DFT results

Within WC, tetragonal Ni$_{12}$AlGeSi$_2$ (I4/mmm) (remark: doubtful: it includes the strain energy of another functional's geometry) is found to have a ΔH$_f$ of -0.44 eV atom⁻¹. Experiment gives GaN (P63mc) a formation enthalpy of -37.7 kcal/mol (standard heat of formation extracted from N2 equilibrium pressure curve, equilibrium N2 pressure). wurtzite GaN (P6$_3$mc) was studied in DFT-r2SCAN (remark: doubtful: it includes the strain energy of another functional's geometry), where its ΔH$_f$ equals -0.61 eV atom⁻¹. Within DFT-PBE, monoclinic ScInGe$_2$O$_7$ (C2) is found to have a ΔH$_f$ of -2.08 eV atom⁻¹. Within SevenNet-0 (machine-learned potential), monoclinic TaPtSe$_4$ (C2/c) (remark: doubtful: it includes the strain energy of another functional's geometry) is found to have a ΔH$_f$ of -0.59 eV atom⁻¹. monoclinic Ga$_3$Al$_3$N$_4$P$_2$ (Cm) was studied in PBE+D3(BJ), where its ΔH$_f$ equals -0.66 eV atom⁻¹. cubic AlIn$_3$P$_4$ (P$\bar{4}$3m) was studied in DFT-r2SCAN, where its ΔH$_f$ equals -0.46 eV atom⁻¹. trigonal Cu$_2$InAlO$_4$ (P$\bar{3}$m1) was studied in DFT-PBEsol, where its ΔH$_f$ equals -1.55 eV atom⁻¹. Within DFT-PBEsol, monoclinic InAlGa2O6 (Cm) is found to have a ΔH$_f$ of -2.15 eV atom⁻¹. monoclinic ScB$_2$N$_3$ (C2/m) was studied in DFT-r2SCAN (remark: doubtful: it includes the strain energy of another functional's geometry), where its ΔH$_f$ equals -1.29 eV atom⁻¹. SnSi5Ge6 (Pm) was studied in DFT-PBEsol, where its ΔH$_f$ equals 0.04 eV atom⁻¹. cubic Ba$_2$AgSb (Fm$\bar{3}$m) was studied in DFT-PBEsol, where its ΔH$_f$ equals -0.72 eV atom⁻¹. orthorhombic ZrTiW$_2$N$_2$ (Amm2) was studied in PET-MAD-S 1.6 (machine-learned potential) (remark: doubtful: the cell's symmetry or starting geometry may have kept it from a lower structure), where its ΔH$_f$ equals -0.80 eV atom⁻¹.